Crystal	Space group	System	Method	Remark	net magnetization [Bohr magnetons per atom]
cubic perovskite strontium nickelate	-	-	rev-vdW-DF2+SOC	doubtful	0.21
ZrIrCoAl	F-43m, #216	(001)-plane biaxial strain: -1.2%	SCAN	-	0.25
2H-vanadium(IV) selenide	P6_3/mmc, #194	-	HSE06+D3(BJ)	-	0.33
MnCr2Se4	P-1, #2	-	hybrid DFT (HSE06)	-	0.00
Cs2CuPbF6	Fm-3m, #225	-	DFT (PBEsol)	-	0.10
NbNiCo4	F-43m, #216	-	DFT (r2SCAN)	-	1.05
Y2VAu3	R-3m, #166	-	HSE12s	-	0.75
LuCo4Au	F-43m, #216	-	WC	-	0.94